First-principles data

Within DFT-r2SCAN, MnFe7N2 (P4/mmm) is found to have a magnetic moment of 2.25 μB per atom.
Within DFT-r2SCAN, LiBaV2F11 (I4/m) is found to have a magnetic moment of 0.00 μB per atom.
NbV2MoSe6 (R3) was studied in PW91 (remark: doubtful), where its magnetic moment equals 0.20 μB per atom.
Within DFT (LDA), ReWS4 (P-6m2) (on the lattice of TaWS4) is found to have a magnetic moment of 0.01 μB per atom.
CdMnSe2 (Pm) ((100) in-plane biaxial strain of +1%) was studied in mBJ, where its magnetic moment equals 0.00 μB per atom.
Within DFT-PBE, Ti5Cr2Rh (I4/mcm) is found to have a magnetic moment of 0.13 μB per atom.
Within DFT-r2SCAN, NbNi4Sn (F-43m) is found to have a magnetic moment of 0.19 μB per atom.
Within PBE+D3(BJ), CuCdSn2O6 (R3) is found to have a magnetic moment of 0.10 μB per atom.